{"formula": "HfNiGe", "sg": "F4̄3m", "case": "(110) slab, film thickness 8.2 Å", "xc": "PBEsol", "surface energy σ [J/m²]": 2.42}